{"formula": "CsFe2TeSe2", "sg": "Cmcm, No. 63", "case": "transition: Néel", "xc": "PBE force theorem", "θCW (magnetic force theorem) [K]": -1243, "magnon bandwidth W (force theorem) [meV]": 306, "speed of spin waves within the force-theorem approach [km s⁻¹]": 111.0}
{"formula": "W3Te2Se4", "sg": "Cmcm, No. 63", "xc": "r2SCAN+rVV10", "ΔHf [eV atom⁻¹]": -0.43}